Computed values

Formula	Symmetry	Case	Method	Largest spin moment on one atom [μB]
RbCrVCl6	P-31c	+1% biaxial strain in the (0001) plane	WC	3.018